Calculated properties

Calculations on rhombohedral MoSeTe (R3m, No. 160) (+3% shear strain between [1-100] and [0001]) with PBE+D3(BJ) yield a hole mass (harmonic mean over directions) of 1.052 m_e, an energy relative to the unstrained cell of 1.815 meV/atom and a shear stress of 0.925 GPa. Calculations on orthorhombic ordered Sn0.75Si0.25O2 (Immm, No. 71) (+1.5% biaxial strain in the (001) plane) with GGA-PBE yield a hole mass (harmonic mean over directions) of 1.531 m_e, an energy relative to the unstrained cell of 7.292 meV/atom and a mean in-plane stress, positive in tension of 6.432 GPa. Calculations on a 2D form of In4Ga2Se5S with GGA-PBEsol (remark: doubtful) yield a hole mass (harmonic mean over directions) of 2.670 m_e. Calculations on Sc2InAl3N6 (C2/m) with LAK yield a hole mass (harmonic mean over directions) of 0.494 m_e. In the lab, unstrained TiO2 (anatase, I41/amd) shows a hole mass of 0.8 m_e. With GFN1-xTB (tight binding), we obtain for anatase TiO2 (I41/amd) (+1.5% biaxial strain in the (100) plane) (remark: doubtful) a hole mass (harmonic mean over directions) of 1.141 m_e. Calculations on orthorhombic AuAlTi2O6 (Pmm2, No. 25) with LAK (remark: doubtful) yield a hole mass (harmonic mean over directions) of 7.274 m_e. With r²SCAN, we obtain for orthorhombic Ba2OI2 (Cmmm, No. 65) a hole mass (harmonic mean over directions) of 0.652 m_e. Calculations on orthorhombic Ba2YInSe5 (Cmc2_1, No. 36) (-1% biaxial strain in the (001) plane) with r²SCAN yield a hole mass (harmonic mean over directions) of 0.547 m_e, an energy relative to the unstrained cell of 1.352 meV/atom and a mean in-plane stress, positive in tension of -0.665 GPa. With GGA-PBEsol, we obtain for LiZn2InSe4 (I-42m) (at 0.5 GPa) a hole mass (harmonic mean over directions) of 0.314 m_e. Calculations on trigonal ordered Hf0.5Zr0.5S2 (P-3m1, No. 164) (-1.5% uniaxial strain along [1-100]) with GGA-PBEsol yield a hole mass (harmonic mean over directions) of 0.609 m_e. Calculations on tetragonal Ge2ZrTiO6 (P4/mmm, No. 123) with GGA-PBE (remark: doubtful) yield a hole mass (harmonic mean over directions) of 1.648 m_e. Calculations on monoclinic PbGeO2 (Cm, No. 8) with LDA (remark: doubtful) yield a hole mass (harmonic mean over directions) of 2.114 m_e.